DFT results

HfTaSe4 (space group P-3m1), under biaxial strain of +1.5% in the (0001) plane, other dimensions fixed by DFT (r2SCAN) → D(E) averaged from about 0.2 eV below to about 0.2 eV above EF 0.403 states/eV per atom
PtNb2S6 (space group C2/m), at 4.5 gigapascals by r²SCAN+D3(BJ) → D(E) averaged from about 0.2 eV below to about 0.2 eV above EF 0.140 states/eV per atom
HfV3In2C2 (space group P3m1) by GAM → D(E) averaged from about 0.2 eV below to about 0.2 eV above EF 0.699 states/eV per atom
Hf2Ti2IrCu (space group P4/mmm) by TM → D(E) averaged from about 0.2 eV below to about 0.2 eV above EF 0.467 states/eV per atom
NbW6Al (space group R-3m) by DFT-PBEsol → D(E) averaged from about 0.2 eV below to about 0.2 eV above EF 0.622 states/eV per atom, Hill shear modulus 108.0 GPa, Hill-averaged Young's modulus 286.0 GPa, elastic stiffness c11 432.7 GPa, elastic stiffness c12 210.2 GPa, elastic stiffness c13 177.4 GPa
SrCaPd2Sn4Si2 (space group C2), keeping the SrCaPd2Ga4Si2 lattice by r²SCAN+SOC → D(E) averaged from about 0.2 eV below to about 0.2 eV above EF 0.353 states/eV per atom
LaRh2Ga2 (space group P4/nmm) by DFT (r2SCAN) → D(E) averaged from about 0.2 eV below to about 0.2 eV above EF 0.494 states/eV per atom
MnFeNi4Ga2 (space group P4/mmm), uniaxially strained by +2% along [001] by AM05 (remark: doubtful: the result may owe much to the strain of another method's geometry) → D(E) averaged from about 0.2 eV below to about 0.2 eV above EF 0.865 states/eV per atom
Au3Al (space group Immm) by WC → D(E) averaged from about 0.2 eV below to about 0.2 eV above EF 0.237 states/eV per atom, average Fermi velocity 9.197 10⁵ m/s
PtSi4 (space group Ccce), at 2.5 gigapascals by SCAN → D(E) averaged from about 0.2 eV below to about 0.2 eV above EF 0.090 states/eV per atom
TiNbCo3Al3 (space group Pmm2) by BLYP → D(E) averaged from about 0.2 eV below to about 0.2 eV above EF 1.007 states/eV per atom, degree of spin polarisation around EF -21.97 %, highest spin magnetic moment among all atomic sites 1.029 μB
Mo4Cu3 (space group Fmmm), uniaxially strained by +2.4% along [001] by HISS → D(E) averaged from about 0.2 eV below to about 0.2 eV above EF 0.558 states/eV per atom
YWO4 (space group Cmmm) by DFT (r2SCAN) → D(E) averaged from about 0.2 eV below to about 0.2 eV above EF 0.409 states/eV per atom, Hill shear modulus 76.79 GPa, Hill-averaged Young's modulus 203.8 GPa, polycrystalline Poisson's ratio ν (Hill average) 0.327, polycrystalline longitudinal sound velocity 6.463 km s⁻¹, transverse wave speed cT in a polycrystalline solid 3.277 km s⁻¹
FePdAl2 (space group P4/mmm) by HSE12s → D(E) averaged from about 0.2 eV below to about 0.2 eV above EF 0.194 states/eV per atom, average Fermi velocity 7.628 10⁵ m/s, Hill shear modulus 107.6 GPa, Hill-averaged Young's modulus 269.6 GPa, elastic stiffness c11 293.7 GPa, elastic stiffness c12 145.5 GPa
Ni3CuAl6 (space group P3m1), +1.5% shear strain between [1-100] and [0001] by DFT-PBEsol → D(E) averaged from about 0.2 eV below to about 0.2 eV above EF 0.235 states/eV per atom, strain-induced change in total energy 0.881 meV/atom, σ_shear 1.363 GPa
AgCu2Sn4 (space group C2/m) by BEEF-vdW → D(E) averaged from about 0.2 eV below to about 0.2 eV above EF 0.367 states/eV per atom